## rhombohedral F6 Ge1 Hg1 in R-3
PBE0 results
computed smallest direct gap: 5.664 eV
shear modulus (Hill average): 12.43 GPa
Young's modulus (Hill average): 29.90 GPa
elastic constant C11: 29.42 GPa
elastic constant C12: 0.11 GPa
elastic constant C13: 16.26 GPa

## tetragonal krypton dichloride in P42/mnm
BEEF-vdW results
volume: 49.1 Å³ per atom

## rhombohedral calcium stannate in R-3, (0001) biaxial strain, ε = -2%
PET-OMAD-S (machine-learned potential) results
energy relative to the unstrained cell: 9.507 meV/atom
mean in-plane stress, positive in tension: -5.806 GPa

## rhombohedral Cl1 Na1 Pb1 Se1 in R3m
WC results
computed band gap: 1.81 eV